Calculated properties

When CoAs2O4 in P2_1, monoclinic is calculated with r2SCAN+U, the cell volume per atom is 15 Å3/atom.
When γ-stannous fluoride is calculated with r2SCAN+rVV10, the magnetization M is 0.0 μ_B/atom.
When Na2ThS3 in C2/m, monoclinic is calculated with r²SCAN, the ion-clamped dielectric constant (r²SCAN) is 4.54.
When HfTaBe2B2 in P63/mmc is calculated with r²SCAN, the rigidity modulus is 209 GPa and the Young's modulus is 475 GPa.